DFT results

Within hybrid DFT (HSE06), an As dangling bond (backed by one As, one Ga and one In) with S in place of the As near the interface of Al2O3 on As-terminated In0.5Ga0.5As(001) (0.9 Å below the upper Al2O3/As-terminated In0.5Ga0.5As(001) interface (interface 1), in the In0.5Ga0.5As) (remark: one site in one model; includes a wider rearrangement of the stack; this method missed its lab check) is found to have a transition level above valence band of In0.5Ga0.5As (0/-2) of 0.39 eV.